Crystal	Case	Method	Remark	Result
(101)-oriented alpha-cristobalite SiO₂ with 4.9 Q3 Si-OH surface sites per nm²	band of the torsion of OH bonded to Si (mixed with the skeletal bend at B bonded to three O; one mode per cell) at the reacting site after the step B-O-H* + Hf(NMe2)4 → B-O-Hf(NMe2)3* + HNMe2 (earlier: BCl3 binds at O-H and loses Cl as HCl, then H2O replaces the grafted group's Cl with OH, releasing HCl (twice)), 1.6 nm² per periodic cell	r2SCAN+rVV10	not checked against measurements; the product may have lower forms; less sure, as it couples to atoms that were held	IR intensity per cell with the field normal to the surface 16 km/mol
H-covered Si(001)-2×1	band of the bend of GeH bonded to three Si (2 modes per cell) at the reacting site after the step H* + H* → H2(g) (with one atom from each of two neighbouring top atoms that aren't dimerised (SiH-H and GeH-H); each site atom also has an outer H), 2.4 nm² cell	r2SCAN+rVV10	not checked against measurements; the product may have lower forms	IR intensity per cell with the field normal to the surface 0.3 km/mol
β-Si3N4(0001) with 6.0 NH2 and 6.0 NH per nm²	band of the Si-N stretch of NH2 bonded to Si (mixed with the motion of the slab's own bonds; 4 modes per cell) at the reacting site before the step N-H* + SiMe3(NMe2) → N-SiMe2(NMe2)* + CH4, 1.5 nm² cell	PBEsol	not checked against measurements; rough, from few k-points	in-plane IR intensity per cell (x + y) 330 km/mol